{"compound": "InGaZnO4", "space_group": "P2/m", "system": "Zn–Sn complex (Zn_Ga–Sn_In), Ga and Zn ordered in rows, charge +1, spin 1/2, on the In site with 6 O at a mean 2.19 Å, about Cs symmetry, nucleus: In with 6 O at 2.15 to 2.25 Å, 3.14 Å from the atom with the most spin", "method": "hybrid DFT (HSE06)", "remark": "the isotropic part lacks core polarization", "isotropic part of the ¹¹⁵In hyperfine interaction [MHz]": -13.4, "¹¹⁵In anisotropic HF coupling A_aniso (A∥ = A_iso + 2A_aniso) [MHz]": -0.42}
{"compound": "β-Si3N4(0001) slab carrying 6.0 OH and 6.0 NH surface groups per nm²", "system": "reaction O-H* + MoO2Cl2 → O-MoO2Cl* + HCl at a full inhibitor layer of bis(dimethylamino)dimethylsilane (bound by SiMe2(NMe2)2 + H* → SiC4H12N* + C2H7N; 2.0 per nm²), 1.50 nm² supercell", "method": "optB88-vdW//r2SCAN+rVV10", "remark": "not checked against measurements; an unconfirmed saddle; the slab has a lower form", "E_TS relative to the separated reactants [eV]": 1.05, "activation energy from the adsorbed state [eV]": 1.71}
{"compound": "HfO2 (monoclinic, P21/c)", "system": "epitaxially strained to the (011) plane of the polar phase at +2% biaxial strain, in its own lowest-energy orientation", "method": "r2SCAN+rVV10", "remark": "not checked against measurements", "smallest pseudocubic lattice constant [Å]": 4.895, "intermediate-length cell edge in the pseudocubic setting [Å]": 5.012, "largest of the three pseudocubic cell lengths [Å]": 5.336}
{"compound": "hydrogen ingress at the (0001) face of ruthenium", "system": "H coverage 1.7 × 10¹⁴ cm⁻², on-surface → subsurface (to 2.15 Å depth), lowest-energy site for each, w/o tunneling", "method": "RPBE + harmonic transition-state theory on rescaled rev-vdW-DF2 geometries and vibrations", "rate constant at 200 °C expressed as log₁₀(k/s⁻¹)": 1.9, "rate constant at 300 °C expressed as log₁₀(k/s⁻¹)": 3.9, "rate constant at 400 °C expressed as log₁₀(k/s⁻¹)": 5.3}
{"compound": "In3AlAs4", "space_group": "P-43m", "system": "N interstitial, atomically ordered alloy", "method": "DD-RSH-CAM", "remark": "a lower state may be missing; this method missed its lab check", "most positive thermodynamically stable charge state [e]": 1, "lowest value of q among the stable charge states [e]": -1}
{"compound": "otherwise H-covered GaN(0001), with one Mg atom in the nearest like top site that isn't bonded to the site", "system": "reaction NH3(g) + CH3* → NH2* + CH4(g) (exchange with a surface group; the molecule's H atom bonds to the surface group's C atom, and the rest of the molecule stays on the surface) at a surface Ga atom, H on three top atoms in four, a neighbouring Ga bears H, 1.05 nm² cell", "method": "RPBE//r2SCAN+rVV10", "remark": "not checked against measurements; other bonds change too; the surface rearranged as it relaxed", "E_ads before reaction (negative = bound) [eV]": 0.27, "reaction energy ΔE, separated reactants → separated products [eV]": -0.59, "energy of the adsorbed products relative to the separated reactants, before desorption [eV]": -0.20, "desorption energy of the gas-phase product [eV]": -0.39}
{"compound": "bare (110) face of molybdenum", "system": "reaction Hhfac → C5HF6O2* + H* (by C-H scission; Hhfac = hexafluoroacetylacetone (enol)), 1.12 nm² supercell", "method": "r2SCAN+rVV10", "d_TS(C–H) of the bond cleaved in the reaction [Å]": 1.42, "lower bound on the magnitude of the imaginary vibrational frequency at the transition state [cm^-1]": 966, "zero-point energy difference between the transition state and the separated reactants [eV]": -0.22}
{"compound": "Pt–Bi pair (neutral atoms, isolated)", "system": "lowest-energy electronic solution found, classical scattering integral over the repulsive part of the pair potential, energy as E_CM", "method": "scalar-relativistic r2SCAN", "remark": "not checked against measurements", "diffusion cross section at 100 eV [Å²]": 6.14, "diffusion cross section at 300 eV [Å²]": 4.13, "diffusion cross section at 1000 eV [Å²]": 2.44, "diffusion cross section at 3000 eV [Å²]": 1.41}
{"compound": "gas-phase reaction InMe2(OtBu) → InMe2 + OtBu", "method": "PBE0-D3(BJ)", "In-L bond length in the reactant (L = leaving ligand, bound through O) [Å]": 2.007, "total WMBO to the leaving ligand": 0.76, "relaxed force constant of the breaking bond [N/m]": 259, "Bader charge of the leaving ligand in the reactant [e]": -0.68, "electronic dissociation energy to frozen fragments [kJ/mol]": 345}
{"compound": "the aqueous cleavage of the Si-O bond of SiF3-OSi(CH3)3 (a cluster model of a silylated oxide or low-k film) by water", "system": "3 further explicit waters, in pure water, associative path", "method": "ωB97M-V/C-PCM//B3LYP-D4", "remark": "this method missed its lab check; a lower path may exist", "maximum Gibbs energy rise from the reactants or any minimum to a later transition state at 25 °C [kJ/mol]": 79.8, "log10 k (Eyring, per bond, k in s⁻¹, 25 °C, pure water)": -1.2}
{"compound": "wurtzite-structure ZnO with 50% of its cation sites occupied by Mg", "system": "(0001)-oriented film at -2% biaxial strain, single Zn24Mg24O48 special quasirandom structure, lowest unconstrained polarization-switching path found for 48 formula units", "method": "HSE06 on r2SCAN+rVV10 geometries", "calculated electronic band gap (at the transition state) [eV]": 3.71}
{"compound": "otherwise clean InP(001) with the (2×4) mixed-dimer reconstruction", "system": "reaction Cl* + H* → HCl(g) (recombinative desorption) at the two atoms of one dimer (In-Cl and P-H), 2.77 nm² surface cell", "method": "r2SCAN+rVV10", "zero-point correction to ΔE_rxn, to the separated products [eV]": -0.06}
{"compound": "the aqueous cleavage of the Mo-O bond of MoO2(OH)-OMoO2OH (a cluster model of MoO3) by two HF", "system": "3 further explicit waters, etchant at 1 mol/L, its parts already together, a path on which the metal first binds the new group", "method": "ωB97M-V/SMD//B3LYP-D4", "remark": "this method missed its lab check; includes the metal's uptake of water; the metal may hold too few waters; forms with a further bridge, which can be much lower, were left out", "Gibbs free energy at 25 °C of the 3rd intermediate (bond uncleaved, newly coordinated non-aqua ligand on the metal) minus that of the isolated reactants [kJ/mol]": -21.9, "ΔG of the product complex vs. separated reactants (25 °C) [kJ/mol]": 7.0}
{"compound": "Cl substituting for Si at the (131) twin boundary in C54 TiSi2", "system": "substituting for Si 1.1 Å from the boundary plane, one solute atom per 0.73 nm², with a the shortest axis and c the longest", "method": "DFT (r2SCAN)", "remark": "not checked against measurements", "segregation energy relative to a substitutional site in bulk TiSi2 (negative = favorable segregation) [eV]": -0.28}
{"compound": "HF adsorbed on a bare anatase TiO2(101) slab", "system": "molecularly adsorbed at 0.86 per nm²", "method": "RPA@PBEsol//r2SCAN+rVV10", "remark": "not checked against measurements", "adsorption energy (negative if bound) [eV]": -0.48}
{"compound": "the reaction Al(C2H5)2(Cp)* → Al(C2H5)(Cp)* + C2H5* on Al-terminated γ-TiAl(110)", "method": "rev-vdW-DF2", "remark": "this method puts whole depositions too far uphill", "reaction energy for separately adsorbed reactants and products [eV]": -0.21}
{"compound": "In2O3 (Ia-3) with Ti on 3.12% of the In sites (9.5×10²⁰ cm⁻³)", "system": "periodic array of neutral dopants, site beside 6 O, at the undoped r2SCAN lattice, site symmetry 2, no spin-orbit coupling", "method": "HSE06 on r2SCAN geometries", "remark": "not checked against measurements; another form is close in energy, and other methods may prefer it", "number of conduction-band electrons per donor": 1}
{"compound": "gaseous CHClBrI⁻", "system": "doublet, in loosely held pieces, anion of: bromochloroiodomethane", "method": "ωB97X-D3(BJ)", "Hirshfeld charge on C [e]": -0.11, "Hirshfeld charge on H [e]": 0.04, "Hirshfeld charge on Cl [e]": -0.04, "Hirshfeld charge on Br [e]": -0.04, "Hirshfeld charge on I [e]": -0.84, "Hirshfeld atomic spin population of carbon": 0.67}
{"compound": "bare (111) face of copper", "system": "tetrakis(dimethylamido)zirconium adsorbed on a full inhibitor layer of acetylacetone (enol) (bound by Hacac → C5H7O2* + ½ H2; 2.7 per nm²), A = 1.48 nm², P = 10 Pa", "method": "transition-state theory on rev-vdW-DF2//r2SCAN+rVV10", "remark": "not checked against measurements; with estimated vibrations", "log10 θ_eq of the intact molecule at 250 °C, neglecting reactions": -10.0}
{"compound": "Al(110) slab, initially bare, with Br surface coverage of 8.9 atoms per square nanometre", "system": "removal of one surface atom as AlBr(g), 0.90 nm² surface cell", "method": "r2SCAN+rVV10", "remark": "not checked against measurements; a rebuilt layer, which a real surface needn't reach; an upper bound", "ΔE_removal at the most favorable site found, with any ligands drawn from the surface [eV]": 2.44}
{"compound": "amorphous InGaO_x (In/Ga = 3/1)", "system": "O atom (bonded to 3 In; 2.71 Å from the defect) at an O vacancy holding two H (charge 0; as two H on metals; the missing O was bonded to 1 In and 2 Ga; nearest metals Ga at 1.9 Å, Ga at 2.0 Å, In at 2.3 Å, In at 3.2 Å and Ga at 3.2 Å)", "method": "DFT (r2SCAN)", "remark": "not checked against measurements; a learned potential made the glass; with the core hole its sign may differ", "O 1s binding energy shift in the initial-state approximation, relative to the O mean in the pristine film [eV]": -0.47, "initial-state O 1s core-level shift (CLS) from the same atom's binding energy in the pristine structure [eV]": 0.01}
{"compound": "gaseous BH(NH2)⁻", "system": "singlet, anion of: amidohydridoboron", "method": "ωB97X-D3(BJ)", "remark": "more diffuse functions might bind the anion more; the ion is at best metastable", "distance from central B to ligand H [Å]": 1.244, "distance between the boron and nitrogen atoms [Å]": 1.436, "bond angle ∠(H–B–N) [deg]": 107}
{"compound": "wurtzite AlN alloyed with Mg and Sn at 12.5% and 12.5% of the cation sites, respectively", "system": "no applied stress, one SQS realization with cell contents Al36Mg6Sn6N48, uniformly poled (one domain)", "method": "DFT (LDA)", "remark": "not checked against measurements", "e33 [C/m²]": 1.74, "e31 [C/m²]": -0.70, "e15 [C/m²]": -0.40, "effective piezoelectric stress coefficient e31,f of a clamped film [C/m²]": -1.31}
{"compound": "fcc Ir(100) with one surface Ir vacancy per cell", "system": "slab supercell with a 118 Å² surface area per side", "method": "PBEsol + SOC + Boltzmann transport", "remark": "the same calculation in r2SCAN missed its lab check", "diffuse scattering fraction 1 - p (0 for specular scattering)": 0.539, "excess resistivity × film thickness per surface, thick-film limit [μΩ cm nm]": 4.14, "effective diffuse-scattering area per defect [Å²]": 31.9, "Δ(ρd) at 1 defect/nm², relative to the clean surface [μΩ cm nm]": 2.45}
{"compound": "gas-phase reaction YCp2Cl → YCp2 + Cl", "method": "a collision-limit estimate on r2SCAN-D4//PBE0-D3(BJ)", "remark": "not checked against measurements", "upper-bound log10 k(p→∞) at 200 °C, with k in s⁻¹": -42.5, "upper-bound log10 k(p→∞) at 300 °C, with k in s⁻¹": -32.2, "upper-bound log10 k(p→∞) at 400 °C, with k in s⁻¹": -25.0}
{"compound": "palladium atom replacing molybdenum in a free-standing 2H-MoS2 monolayer", "method": "rev-vdW-DF2", "remark": "such values missed their lab check", "(+2/+1) CTL above the VBM [eV]": -0.64, "(+2/+1) CTL below the CBM [eV]": 2.37, "(+2/+1) transition level referenced to vacuum [eV]": -6.80, "(+1/0) CTL above the VBM [eV]": 0.40, "donor ionization energy (+1/0) [eV]": 1.33, "(+1/0) transition level referenced to vacuum [eV]": -5.76}
{"compound": "intermediate species in the vapor-phase reaction between PtCl2(CO)2 and SiH4 that yields Pt(SiH3)Cl(CO)2 and HCl", "system": "2S+1 = 1, sole reacting bonds present: Pt–Cl (reactant side), Pt–Si (product side)", "method": "ωB97X-D3(BJ)", "length of the Pt–Cl bond that is cleaved in the reaction [Å]": 2.32, "Mayer bond order of the Pt–Cl bond broken in the reaction": 0.78, "length of the H–Si bond that is cleaved in the reaction [Å]": 2.51, "Mayer bond order of the H–Si bond broken in the reaction": 0.11, "Pt-Si bond distance (bond that forms during the reaction) [Å]": 2.35, "Mayer bond order (MBO) of the Pt–Si bond created during the reaction": 0.81}
{"compound": "SmScO3 in its perovskite form", "system": "stress-free Pnma crystal, a ≤ b ≤ c along the pseudocubic cell edges", "method": "DFT-PBEsol", "remark": "not checked against measurements", "mean bridging-anion bond angle between neighbouring octahedra [deg]": 143.0, "maximum deviation of the cell angles from 90° [deg]": 2.7}
{"compound": "amorphous InZnO_x (In/Zn = 1/1)", "system": "In atom (neighbours O at 2.07, 2.10, 2.13, 2.18 and 2.29 Å; nearest metal In at 3.13 Å; 2.34 Å from the defect) at an O vacancy (charge +2; the missing O was bonded to 4 In; nearest metals In at 1.8 Å, In at 2.3 Å, In at 2.7 Å, In at 2.7 Å and In at 3.4 Å)", "method": "DFT (r2SCAN)", "remark": "not checked against measurements; a learned potential made the glass; the structure isn't a minimum in HSE06; includes a lasting rearrangement of the glass; without the cell's charged background, about 0.2 eV higher per unit of positive charge; with the core hole its sign may differ", "In 1s binding energy shift in the initial-state approximation, relative to the In mean in the pristine film [eV]": -0.07, "initial-state In 1s core-level shift (CLS) from the same atom's binding energy in the pristine structure [eV]": -0.55}
{"compound": "a-In-Ga-Zn-O (In:Ga:Zn = 1:3:6) containing an F_i defect", "system": "fluoride site at q = -1, F–Zn bond lengths 1.98 and 1.98 Å, Fermi level at the CBM, referenced to ½F2", "method": "hybrid DFT (HSE06)", "remark": "a learned potential made the glass; not checked against measurements; one site in one model", "defect formation energy E^f[X^q] for q = -1 [eV]": -3.25}
{"compound": "single Ir atom on free-standing graphene with a single C vacancy (biaxial tension, 4%)", "method": "RPBE on r2SCAN+rVV10 geometries", "remark": "the same calculation in r2SCAN+rVV10 missed its lab check", "E_ads at the most favorable site, referenced to the isolated atom, positive for binding [eV]": 9.44, "transition-state energy for penetration relative to the free atom [eV]": -7.55, "lowest-energy-site energy with respect to an adatom on the pristine monolayer [eV]": -8.49, "transition-state energy for passing through the sheet, relative to an adatom on the pristine sheet [eV]": -6.59}
{"compound": "gas-phase conversion of MoOCl4 to MoOCl3I via protonolysis by HI with release of HCl", "method": "transition-state theory with Eckart tunneling on ωB97M-V//ωB97X-D3(BJ)", "remark": "this method missed its lab check on rates", "log₁₀ of the second-order rate constant (cm³ molecule⁻¹ s⁻¹) in the infinite-pressure limit at 100 °C": -21.5, "log₁₀ of the second-order rate constant (cm³ molecule⁻¹ s⁻¹) in the infinite-pressure limit at 200 °C": -19.7, "log₁₀ of the second-order rate constant (cm³ molecule⁻¹ s⁻¹) in the infinite-pressure limit at 300 °C": -18.5, "log₁₀ of the second-order rate constant (cm³ molecule⁻¹ s⁻¹) in the infinite-pressure limit at 400 °C": -17.7}